orthorhombic NbWAsP (space group Imm2, #44) was studied in r²SCAN+D3(BJ)-ATM, where its formation energy from the elements equals -0.59 eV per atom.
Within PBEsol, rhombohedral Ga4AlPAs4 (space group R3m, #160) is found to have a formation energy from the elements of -0.35 eV per atom.
rhombohedral TaO2H (space group R3m, #160) was studied in r²SCAN+D3(BJ), where its formation energy from the elements equals -1.82 eV per atom.
cubic Sm3CoSn (space group Pm-3m, #221) was studied in r2SCAN (remark: doubtful), where its formation energy from the elements equals -0.27 eV per atom.